BaPb (P63/mmc) / optPBE-vdW / V/N: 46.4 Å³/atom
InCs$_{2}$Sb (P2$_{1}$/m), +0.5% uniaxial strain along [010] / DFT-PBEsol / E$_{strained}$ − E$_{unstrained}$: 0.094 meV/atom / uniaxial stress σ (positive in tension): 0.127 GPa